{"compound": "bare CoSi2(111), ending in a Si-Co-Si trilayer", "system": "ordered monolayer of the amine C18H39N (R-NH2 → RNH2*, R = octadecyl), areal density 4.1 nm⁻², 2-molecule supercell", "method": "rev-vdW-DF2", "remark": "this kind of calculation missed its lab check; such tilts were far too large; not every molecule is bonded to the surface", "mean tilt of the tails from the surface normal [degrees]": 44.5}
{"compound": "bare monoclinic ZrO2(-111)", "system": "ordered monolayer of the amine C6H7N (R-NH2 → RNH2*, R = phenyl), 4.51 molecules per nm², 2 per cell", "method": "rev-vdW-DF2", "remark": "this kind of calculation missed its lab check; such tilts were far too large", "mean tilt of the tails from the surface normal [degrees]": 29}
{"compound": "Nb(110) (clean surface)", "system": "ordered monolayer of the thiol C8H18S (R-SH → RS* + ½ H2, R = octyl), areal density 3.72 nm⁻², 2-molecule supercell", "method": "rev-vdW-DF2", "remark": "this kind of calculation missed its lab check; such tilts were far too large", "mean tilt of the tails from the surface normal [degrees]": 46.5}
{"compound": "pristine (10-10) face of GaN", "system": "ordered monolayer of the carboxylic acid C7H6O2 (R-COOH → RCOO* + H*, R = phenyl, H* on a surface anion), areal density 4.06 nm⁻², 2-molecule supercell", "method": "rev-vdW-DF2", "remark": "this kind of calculation missed its lab check; such tilts were far too large", "mean tilt of the tails from the surface normal [degrees]": 31}
{"compound": "Ir(111) (clean surface)", "system": "ordered monolayer of the carboxylic acid C13H23F3O2 (R-COOH → RCOO* + ½ H2, R = 12,12,12-trifluorododecyl), areal density 4.49 nm⁻², 2-molecule supercell", "method": "rev-vdW-DF2", "remark": "this kind of calculation missed its lab check; such tilts were far too large", "mean tilt of the tails from the surface normal [degrees]": 38.5}
{"compound": "Ta(110) (clean surface)", "system": "ordered monolayer of the alkyne C20H38 (R-C≡CH → RCC* + ½ H2, R = octadecyl), areal density 3.72 nm⁻², 2-molecule supercell", "method": "rev-vdW-DF2", "remark": "this kind of calculation missed its lab check; such tilts were far too large", "mean tilt of the tails from the surface normal [degrees]": 47.5}